Simulation summary

Mg15AlTe16 (C2/m, #12) was studied in r2SCAN, where its magnetic moment equals 0.00 Bohr magnetons per atom.

LiBa8Mg2MnMo4O24 (I4/mmm) was studied in r²SCAN+U (remark: the magnetic order is undecided), where its magnetic moment equals 0.10 Bohr magnetons per atom.

Within r²SCAN+rVV10, La3MnGaSe7 (P6_3, #173) is found to have a magnetic moment of 0.00 Bohr magnetons per atom.

Within r2SCAN, Sc2Ta7O2 (I4/mmm, #139) is found to have a magnetic moment of 0.00 Bohr magnetons per atom.

TiMnCo2Sb2 (I-42d, #122) was studied in r2SCAN, where its magnetic moment equals 0.50 Bohr magnetons per atom.

Within r²SCANh, GaSiS3 (P1, #1) is found to have a magnetic moment of 0.00 Bohr magnetons per atom.

Within r2SCAN, ScHfW3C5 (Pmn21) is found to have a magnetic moment of 0.00 Bohr magnetons per atom.

MoOs2Ir2 (R-3m, #166) was studied in LDA, where its magnetic moment equals 0.00 Bohr magnetons per atom.

La17ScZn17GeSi18 (Pmm2, #25) was studied in r2SCAN, where its magnetic moment equals 0.00 Bohr magnetons per atom.

Within r²SCAN+rVV10, zinc-blende CdO is found to have a magnetic moment of 0.00 Bohr magnetons per atom.

Nb2CTeSe (P321, #150) was studied in r²SCAN+rVV10, where its magnetic moment equals 0.00 Bohr magnetons per atom.

Within r2SCAN, B5C3N4 (R-3m, #166) is found to have a magnetic moment of 0.00 Bohr magnetons per atom.